HfZrSi2O8 [#82], substitutional N on the O site (site 1 of 2), substituted fraction x = 1/16 | PBEsol | ΔE_sub 4.97 eV